When an N vacancy with added F near the interface of Si3N4 on the polar faces of GaN (5.1 Å into the amorphous Si3N4 from interface 1, the Ga face, (0001), of GaN against Si3N4) is calculated with HSE06 hybrid DFT (remark: one site in one model; this method missed its lab check), the isotropic Si-29 hyperfine coupling constant of the atom with the largest spin density, charge state +1 is -1116.6 MHz.
We ran r2SCAN meta-GGA on a Ga atom (bonded to 4 O; 3.73 Å from the defect) at interstitial H (charge -1; as H on metal; nearest metals Ga at 1.6 Å, Ga at 2.0 Å, Ga at 2.9 Å, Ga at 3.0 Å and In at 3.1 Å) in amorphous In-Ga-O with In:Ga = 1:2 (remark: such values missed their lab check; a learned potential made the glass; usually not the lowest form at this charge) and found that its ⁷¹Ga quadrupole coupling constant (C_Q) is -17.4 MHz and its EFG tensor asymmetry is 0.72.
When a near-interface O vacancy in interface model 3 of SiO2 on Si(001) (4.2 Å into the amorphous SiO2 from interface 1, at a site bonded to 2 Si) is calculated with TASK (remark: one site in one model; the same calculation in HSE06 missed its lab check), the effective U for charge state +1 is -1.95 eV.
When gaseous BMe2(NMe2) (name: (dimethylamino)dimethylborane) is calculated with binary-encounter-Bethe (BEB) theory on G0W0 levels//ωB97X-D3(BJ) (remark: not checked against measurements), the Maxwellian electron-impact ionization rate coefficient at Te = 2 eV is 3.4e-16 m³/s, the Maxwellian electron-impact ionization rate coefficient at Te = 3 eV is 2.9e-15 m³/s, the Maxwellian electron-impact ionization rate coefficient at Te = 5 eV is 2.1e-14 m³/s and the Maxwellian electron-impact ionization rate coefficient at Te = 10 eV is 1.1e-13 m³/s.
When a Ge vacancy near the interface of SiO2 on Si0.5Ge0.5(001) strained to Si (6.2 Å into the Si0.5Ge0.5 from interface 2, at a site bonded to 2 Ge + 2 Si, Fermi level at the VBM of Si0.5Ge0.5, against Ge) is calculated with r2SCAN meta-GGA (remark: one site in one model; not checked against measurements), the formation energy of the defect with charge q = 0 is 3.18 eV.
We ran DFT-LDA on a (100) superlattice of rutile TiO2 and ZrO2 (7 and 1 cation planes in turn, stress-free, space group P2/m, the ideal rutile cell's axes) (remark: the same calculation in PBEsol on the r2SCAN+rVV10 structure missed its lab check; the rutile cell can't hold a distortion that may lower it) and found that its a-axis high-frequency permittivity ε∞ is 7.15, its high-frequency dielectric constant along b is 7.20 and its optical permittivity ε∞ along c is 8.40.
We ran PBEsol on HSE06 geometries on vanadium incorporated on the Si sublattice complexed with F incorporated on the C sublattice in 4H-SiC (#186) (4H polytype, charge +2, spin 1, on the hexagonal site of C and the quasi-cubic site of Si, about C1 symmetry, nucleus: V with 3 C at 1.99 to 2.03 Å and 1 F at 2.06 Å, part of the defect and with the most spin) (remark: not checked against measurements) and found that its ⁵¹V quadrupolar coupling constant is -5.94 MHz.
When Ca incorporated on the Ga sublattice in monoclinic Ga2O3 (charge +1, spin 1, on the Ga site with 6 O at a mean 2.00 Å, about C1 symmetry, nucleus: Ga with 4 O at 1.81 to 1.88 Å, 3.59 Å from the atom with the most spin) is calculated with HSE06 hybrid DFT, the spin density integrated over the atom's Voronoi cell is -0.005 electrons, the site-projected net spin of s character (PAW sphere) is -0.004 electrons, the local p-channel spin population (PAW-sphere projection) is -0.006 electrons and the integrated d spin density inside the atomic PAW sphere is 0.003 electrons.
When a shorted capacitor of tetragonal (P4mm) BaTiO3 (001) on SrO-ended SrRuO3(001) and under SrO-ended SrMoO3(001) (17 cation planes thick, ending in TiO2, cubic perovskite SrRuO3 and cubic perovskite SrMoO3 strained to fit the film, abrupt single-domain model, polarized away from the top interface, reached by spontaneous reversal from the opposite polarity) is calculated with spin-polarized r2SCAN+rVV10 on geometries relaxed without spin (remark: the same calculation in HSE06 missed its lab check; sensitive to the k-mesh; sensitive to spin; a band edge is near the Fermi level in r2SCAN+rVV10, so carriers may spill into the film), the electron barrier height for polarization directed away from the interface is 0.28 eV, the electron barrier height for polarization directed toward the interface is 0.03 eV, the hole SBH at the interface on the tail side of the polarization vector is 1.95 eV and the hole Schottky barrier height with polarization pointing toward the interface is 2.19 eV.
When NH2 adlayer on the Ir(100) surface (1.19 nm² cell) is calculated with rev-vdW-DF2 (remark: the surface itself rearranges; a forced packing, past saturation), the Φ(θ = 14.3 nm⁻²) is 2.76 eV and the average QTAIM (Bader) charge per adsorbate at 14.3 nm⁻² is -0.31 e.
When Re incorporated on the Zr sublattice in HfZrO4 (#4) (an ordered alloy) is calculated with HSE06 hybrid DFT, the maximum stable charge state, q_max is 3 e and the lowest stable charge state is -5 e.
We ran transition-state theory on RPBE//r2SCAN+rVV10 on the etch step (*N)(*O)2Si(NH2) + HCl(g) → (*O)2SiCl(NH2) + *NH (HCl breaking the Si-N back bond) on NH2/OH/NH-terminated a-Si2N2O (1.7, 3.4 and 3.4 groups/nm², respectively) (at the Si that starts bonded to O at 1.63, O at 1.64, N at 1.71 and N at 1.72 Å, whose 1.72 Å bond breaks, 1.18 nm² cell) (remark: r2SCAN+rVV10 missed its lab check on barriers; a proton is already shared or passed in the adsorbed state; its edge-sharing tetrahedra may be unusually reactive; one patch of a glass that a learned potential made; one site of one small amorphous model; the surface is metastable, as it has a lower form) and found that its decadic logarithm of the barrier-crossing rate constant in s⁻¹ from the adsorbed state at 25 °C is -11.9 and its decadic logarithm of the barrier-crossing rate constant in s⁻¹ from the adsorbed state at 250 °C is -1.2.
We ran r2SCAN+rVV10 on the reaction B-O + H2S → B-SH + H-O of one molecule with one B-O bond in BPSG with an atomic ratio B:P:Si = 3:2:14 (modeled as Si28B6P4O75) (at one 1.38 Å bond picked as typical, with the attacked B bonded to 3 O, and the leaving O to 1 B and 1 P at an angle of 142° to the bond) (remark: not checked against measurements; the glass is a bond-switching model) and found that its pre-reactive complex energy relative to the separated reactants (free molecule and empty glass) is -0.15 eV.
We ran dielectric-dependent r2SCAN hybrid on r2SCAN geometries on S-site O at the 30° Zn-core Shockley partial in ZnS (#216) (Burgers vector 1/6⟨112⟩, line along ⟨110⟩, glide plane (111), core structure: glide set, unreconstructed, one defect per 15.2 Å of line) (remark: the same calculation in r2SCAN missed its lab check in Si) and found that its defect–dislocation binding energy for q = 0, positive for attraction is 0.33 eV.
When ZnTe:Ga (F-43m, N_Ga = 5.6×10²⁰ cm⁻³, 3.12% of Zn sites) (periodic array of neutral dopants, at the undoped r2SCAN+rVV10 lattice, no spin-orbit coupling) is calculated with TASK on r2SCAN geometries (remark: not checked against measurements), the calculated band centre of the majority-spin Ga s impurity band in the band gap above the VBM is 1.83 eV, the calculated minimum energy of the majority-spin Ga s impurity band in the band gap, measured from the valence-band edge is 1.57 eV, the calculated highest energy of the majority-spin Ga s-like gap state above the top of the valence band is 1.90 eV, the occupation of the in-gap Ga s level in the majority-spin channel is 100 % and the on-site Ga contribution to the majority-channel Ga s state in the forbidden gap is 31 %.
We ran RPBE//rev-vdW-DF2 on Si3H8* → SiH3SiHSiH3* + H* on Br-precovered, Si-terminated TaSi2(10-12) (7.9 Br/nm²) (1.53 nm² cell) (remark: the surface itself rearranges; an adsorbed state may be short-lived; the layer has a lower arrangement that the search missed; the layer rearranges into a higher form than its reference, and a lower one may exist; may include a further rebuilding of the surface; only an estimate, as no saddle converged) and found that its reverse reaction barrier with respect to separately adsorbed products is 1.28 eV.
When dissociation of adsorbed Al(N(CH3)2)(CH3) into adsorbed Al(CH3) and adsorbed N(CH3)2 on Al-terminated D023-ZrAl3(110) is calculated with r2SCAN+rVV10//rev-vdW-DF2 (remark: the same calculation in rev-vdW-DF2 missed its lab check), the energy barrier for the surface reaction from the adsorbed initial state is 0.78 eV.
When an individual gold atom adsorbed on Mo(110) bearing a (2×1) adlayer of oxygen in threefold-coordinated hollows at half-monolayer coverage (unreacted with the surface) is calculated with r2SCAN+rVV10 (remark: this method missed its lab check), the energy required to remove the adatom from the surface to vacuum as a free atom is 3.33 eV.
When a supported Nb_5 cluster on NH2- and NH-covered β-Si3N4(10-10) (4.5 and 4.5 per nm², respectively) (lowest form found, unreacted with the surface) is calculated with rev-vdW-DF2 (remark: the same calculation in r2SCAN+rVV10 missed its lab check; may include a change of the surface itself; rests on an intact structure that is metastable against reacting with the surface), the E_(N−1) + E1 − EN (adsorbed clusters and isolated adatom) is 4.27 eV.
We ran RPBE on a cluster of 6 Bi atoms on W(110) precovered with 0.5 ML of O at threefold sites in a (2×1) pattern (unreacted with the surface) (remark: the same calculation in r2SCAN+rVV10 missed its lab check; the flat form isn't level) and found that its energy of the non-flat (heaped or upright) geometry referenced to the flat-lying geometry is 0.11 eV.
We ran r2SCAN on HSE06 geometries on N incorporated on the O sublattice complexed with N incorporated on the O sublattice in anatase (TiO2) (charge -1, spin 1/2, about C1 symmetry, nucleus: N with 3 Ti at 1.96 to 2.05 Å, part of the defect and with the most spin) (remark: this charge is never the stable one; in a test radical the isotropic part was over 25% off the all-electron value) and found that its ¹⁴N isotropic hyperfine coupling constant is 40.2 MHz and its nitrogen-14 anisotropic hyperfine parameter (A∥ − a)/2 is 32.9 MHz.
When the NH3-assisted oxidation by H2O2 in water of the Si-Ge bond in a Si(GeH3)2(OH)-GeH3 cluster representing SiGe (3 further explicit waters, etchant at 1 mol/L, its parts already together, multistep oxidation) is calculated with ωB97M-V/SMD//B3LYP-D4 (remark: this method missed its lab check; the change with temperature is unreliable; ωB97M-V's barriers for Ge and SiGe are far above those from measured etch rates), the Gibbs energy of activation at 80 °C taken as the largest increase from the reactants or any preceding minimum is 80.6 kJ mol⁻¹ and the lg(k/s⁻¹) per bond from Eyring theory at 80 °C and c(preassociated etchant) = 1 mol/L is 0.9.
We ran r2SCAN on r2SCAN+rVV10 geometries on γ-InSe (R3m) with Cl on 3.12% of the Se sites (5.3×10²⁰ cm⁻³) (bulk layered crystal, periodic array of neutral dopants, site beside 3 In (in its layer's upper half, along z), at the undoped r2SCAN+rVV10 lattice, no spin-orbit coupling) (remark: the same calculation in HSE06 missed its lab check) and found that its rigid-band optical mass m*_opt along c of the undoped crystal at matched electron density is 0.324 m_e and its rigid-band optical mass m*_opt perpendicular to c of the undoped crystal at matched electron density is 0.357 m_e.
When polar orthorhombic (Pca21) ZrO2 with Ge on 3.12% of the cation sites and Sn on 3.12% of the cation sites (stress-free, one quasi-random Zr30GeSnO64 cell, single domain, axis 1 the long one and 3 along the polarization as counted from fluorite) is calculated with r2SCAN+rVV10, the clamped-ion e33 is 0.62 C/m2, the ion-relaxation contribution to e33 is -2.62 C/m2 and the clamped-ion C33 is 428 GPa.
When Y incorporated on the Al sublattice complexed with Be incorporated on the Al sublattice in AlN (charge 0, spin 1/2, about C1 symmetry, nucleus: Al with 4 N at 1.85 to 1.92 Å, 1.92 Å from the atom with the most spin) is calculated with r2SCAN on HSE06 geometries (remark: the isotropic part lacks core polarization), the isotropic hyperfine parameter a for ²⁷Al is -22.8 MHz and the ²⁷Al anisotropic hyperfine constant b (A∥ = a + 2b) is 0.41 MHz.
When diffusion of the pair of substitutional Cu and a vacancy on Si sites along the (112)[1-10] symmetric tilt grain boundary in C11b MoSi2 is calculated with DFT (PBEsol) (remark: not checked against measurements), the migration barrier Em, [1-10] direction is 1.62 eV, the migration barrier Em, [11-1] direction is 2.18 eV, the minimum migration barrier over directions, relative to the bulk value is 1.10 eV and the migration barrier in the easiest direction minus the bulk's, plus the segregation energy is -1.11 eV.
When a surface Hf atom (bonded to 4 F and 4 O; 2.2 Å below the adsorbate-free surface's top heavy atom) beside intact adsorbed SiH2(NHtBu)2 on fluorinated monoclinic HfO2(-111) with a surface F density of 18.3 × 10¹⁴ cm⁻² (coverage 0.76 per nm²) is calculated with r2SCAN ΔSCF on r2SCAN+rVV10 geometries (remark: its lab check passed, but had no case like this; the surface is metastable, as it has a lower form; a bond of the surface opens; less sure, as electrons probably drifted into a level that the hole pulls down; less sure for a transition metal in a compound), the ΔEB(Hf 4f7/2) relative to the substrate line is 0.90 eV and the Hf 4f7/2 final-state shift vs. the substrate line is 0.23 eV.
When the reactant adduct in the vapor-phase protolysis step RuF5 + HCl → RuClF4 + HF (quartet) is calculated with PBE0-D3(BJ)//ωB97X-D3(BJ) (remark: not checked against measurements), the H(298 K) − ΣH(free reactants, 298 K) is -70.6 kJ mol⁻¹.
When the reaction O-Co(C5H5)* + HCOOH → O-Co(O2CH)* + CpH (co-reactant's ligand exchange; following O-H* + CoCp2 → O-Co(C5H5)* + CpH; the grafted Co is bonded to one O and one OH of the surface) on silanol-terminated SiO2(101) in the α-cristobalite structure, αOH = 4.9 OH/nm² (single silanols only) (1.63 nm² cell) is calculated with transition-state theory on r2SCAN+rVV10 (remark: this method missed its lab check on barriers; a lower path may exist; a spin crossing wasn't calculated; its electronic state is in doubt; the products lie above the transition state; the reference surface isn't in its lowest form), the log10 of the number of barrier crossings per second per free site from the gas at 1 Torr, 300 °C is 4.5, the log10 of the number of barrier crossings per second per free site from the gas at 1 Torr, 400 °C is 4.1, the log k (base 10, s⁻¹) referenced to the adsorbed state, T = 100 °C is 5.0, the log k (base 10, s⁻¹) referenced to the adsorbed state, T = 200 °C is 6.8, the log k (base 10, s⁻¹) referenced to the adsorbed state, T = 300 °C is 8.0 and the log k (base 10, s⁻¹) referenced to the adsorbed state, T = 400 °C is 8.8.
When an isolated Pd adatom on Ru(0001) is calculated with DFT (PBEsol) (remark: the same calculation in r2SCAN+rVV10 missed its lab check on metal adatoms), the ΔE_ads from the free atom (negative = exothermic) is -4.113 eV.
We ran r2SCAN+rVV10 on the reaction Si-Si + NH3 → Si-NH2 + H-Si of one molecule with one Si-Si bond in Si-rich a-SiN:H with 13 at.% H (Si52N56H16 model) (at one 2.37 Å bond picked for a low product, with the attacked Si bonded to 3 N and 1 Si, and the leaving Si to 3 N and 1 Si at angles of 98°, 98° and 117° to the bond, in the product) (remark: the glass is a bond-switching model) and found that its net charge on the attacked Si by Bader partitioning is 3.09 e, its q_Bader(leaving Si) is 2.96 e, its Bader effective charge of the N atom originating from the molecule is -1.62 e and its atoms-in-molecules (AIM) net charge of the transferred hydrogen is -0.66 e.
When interstitial C complexed with Au at a substitutional site in Si (in its lowest form at each charge) is calculated with DD-r2SCAN (remark: the spin is unsure), the relaxation volume in charge state 0 is 6.9 Å3, the lower bound over defect orientations of the formation energy change per unit tensile biaxial strain in the (001) plane, defect charge 0 is -135 meV/%, the largest (most positive or least negative) strain derivative of the formation energy among defect orientations, (001) biaxial tension, q = 0 is 108 meV/%, the strain sensitivity of the defect formation energy under [110] uniaxial tensile stress, signed minimum over orientations (q = 0) is -109 meV/% and the strain sensitivity of the defect formation energy under [110] uniaxial tensile stress, signed maximum over orientations (q = 0) is 101 meV/%.